Computed values

With r²SCAN + Landauer transport, we obtain for the Σ41 (540)[001] symmetric tilt grain boundary in CsCl-type RuAl (remark: this method missed its lab check on pure metals' clean boundaries; a lower structure may exist; may depend on the cell's size) a specific resistance of 0.564 fΩ m², a mean electron reflection probability of 43.5 % and a Landauer conductance per area of 0.7705 ×10¹⁵ S/m².